First-principles data

YAlPAs [Pmm2], Te_P defect, site fraction 1/8; GGA-PBEsol; substitution energy 0.14 eV
ordered Ge0.125Si0.875 [R3m], As_Ge defect, in-plane biaxial strain of +1%, (0001) orientation (pseudocubic {111}), 1-in-4 substitution; LDA; substitution energy 0.31 eV
InGa2AsSb2 [I-4m2], Sn_In defect, site fraction 1/5; r²SCAN (remark: doubtful); substitution energy 0.59 eV
TiNbCN [R3m], Hf_Ti defect, site fraction 1/7; SevenNet-0 (machine-learned potential); substitution energy -0.07 eV
ZrSnS2Se2 [P3m1], Bi_Sn defect, site fraction 1/4; LDA (remark: doubtful: it includes the strain energy of another functional's geometry); substitution energy 1.11 eV
Mg2YB6 [P2/m], Hf_Y defect, site fraction 1/4; GGA-PBEsol; substitution energy -1.21 eV
ordered WS0.5Se1.5 [P3m1], Cl_Se defect (site 2 of 3), site fraction 1/12; PET-OMat-S (machine-learned potential) (remark: doubtful: it includes the strain energy of another functional's geometry); substitution energy 0.50 eV
LuNbSe4 [P-6m2], Mo_Nb defect, -1% biaxial strain in the (0001) plane, 1/4 doping; PBE+D3(BJ); substitution energy 0.71 eV
ordered Ga0.875Al0.125As [Pm], Ge_As defect (site 1 of 6), site fraction 1/16; r²SCAN; substitution energy 1.46 eV
Hf2ZrC3 [P-3m1], W_Zr defect, site fraction 1/4; SevenNet-l3i5 (machine-learned potential); substitution energy 1.67 eV
MgPtHgSi [P63mc], Al_Hg defect, site fraction 1/8; GGA-PBE; substitution energy -1.30 eV
Al7PAs6 [Cm], Cd_Al defect (site 1 of 4), site fraction 1/14; GGA-PBE; substitution energy 1.57 eV
ordered Na0.5Li0.5BaH3 [Fm-3m], Pb_Na defect, site fraction 1/4; GGA-PBEsol; substitution energy 3.59 eV
HfSnO4 [P-3m1], P_O defect (next to 3 Sn), site fraction 1/16; GGA-PBEsol (remark: doubtful: it includes the strain energy of another functional's geometry); substitution energy 4.54 eV
Al [Fm-3m], Sn substituting for Al, 1 in 27; AM05 (remark: doubtful); substitution energy 0.86 eV
ordered NaMnP0.5As0.5 [P4mm], Sb_P defect, site fraction 1/4; GGA-PBEsol; substitution energy 1.35 eV